Simulation summary

GGA-PBEsol predicts that the (0001) surface of EuHg3 [P63/mmc] (7.6 Å film) (remark: not the ground state) has a total magnetic moment per atom of 1.84 μB per atom.
DFT-LDA gives Mn₃Ga₂Al [P2/m, No. 10] a total magnetic moment per atom of 1.19 μB per atom.
r²SCAN predicts that Fe₂Pd₇ [Fmmm, No. 69] has a total magnetic moment per atom of 1.02 μB per atom.
HSE gives Sc2Mn2FeCo3C2 [Fmmm] a total magnetic moment per atom of 1.30 μB per atom.
r²SCAN predicts that a (11-20)-oriented surface of CoAl [P3m1, No. 156] (8.0 Å slab) has a total magnetic moment per atom of 0.71 μB per atom.
r²SCAN gives the (110) surface of Co3Pt2Al [P4/mmm] (7.6 Å film) a total magnetic moment per atom of 1.00 μB per atom.
HSE gives the (100) surface of MnCr2TeO8 [Cmmm] (9.5 Å film) (remark: not the ground state) a total magnetic moment per atom of 0.64 μB per atom.
r²SCAN predicts that Mg₁₃Mn [C2/m, No. 12] (remark: not the ground state) has a total magnetic moment per atom of 0.25 μB per atom.
GGA-PBEsol predicts that Fe₂Co₂Ni [I4mm, No. 107] has a total magnetic moment per atom of 1.72 μB per atom.
r²SCAN gives the (010) surface of Ca2CrSbO6 [P21/c] (8.3 Å film) a total magnetic moment per atom of 0.17 μB per atom.
mBEEF gives YbMn2Ge2 [I4/mmm] (remark: 4f moments left out) a total magnetic moment per atom of 0.97 μB per atom.
SOGGA predicts that Ni₃Co₄Al [P4/mmm, No. 123] has a total magnetic moment per atom of 0.96 μB per atom.